r2SCAN+rVV10 gives Sc₂SBr₂ in R3̄m, #166 a volume of 23 Å³ per atom. r2SCAN+rVV10 gives a (1 0 2)-oriented surface of CaAl₂O₄ (monocalcium aluminate) in P2₁/m, #11 a surface energy of 1.5 J/m². r2SCAN+rVV10 gives Nb₃Te₂ in I4/mmm, #139 a barrier to sliding of 3.77 meV/Å² and a barrier to sliding, at the harder gap if there are two of 3.77 meV/Å². DFT-HSE06 predicts that TlSrVO₄ in P2₁2₁2₁, #19 has a complexity factor of the electrons in HSE06 of 1, an electron mass in HSE06, in the lightest direction of 1.79 mₑ, an electron mass in HSE06, in the heaviest direction of 2.93 mₑ, a least vertical distance from the electrons' band to the next, near its edge, in HSE06 of 0.02 eV, an assured complexity factor of the electrons in HSE06 of 1 and an assured density-of-states mass of the electrons in HSE06 of 2.29 mₑ. G0W0@r2SCAN (with r2SCAN's spin-orbit coupling added) predicts that beta-tin monoselenide has a calculated least direct gap by G0W0 with spin-orbit coupling of 0.84 eV and a calculated excess of the least direct gap over the band gap by G0W0 with spin-orbit coupling of 0.21 eV. r2SCAN+rVV10 predicts that the (100) surface of BiCuOSe in P4/nmm has a surface energy of 0.7 J/m². DFT-r2SCAN gives MnCuZn6 in P4/mmm a bulk modulus of 106 GPa. DFT-r2SCAN predicts that base-centered orthorhombic (BCO) nitinol has a density of 6.54 g/cm³, an energy above competing phases of -32 meV/atom, a cohesive energy of 5.07 eV/atom and a states at Fermi level of 0.38 per eV per atom. In experiments on TiNi (phase not stated), the density is 6.5 g/cm³ (296 K, Nitinol 55, 55 wt% Ni). r2SCAN+rVV10 predicts that Mn₂HfSe₆ in P3̄m1, #164 has a formation energy of -1.0 eV per atom. DFT-HSE06 predicts that SrAuP in P6₃/mmc, #194 has a calculated band gap of 0.0 eV. DFT-r2SCAN predicts that Ca₂GaSbO₆ in P2₁/c, #14 has a volume of 11 Å³ per atom. r2SCAN+rVV10 gives Sn₂O₃ (tin sesquioxide) in P2₁/c, #14 a magnetic moment of 0.0 μB per atom.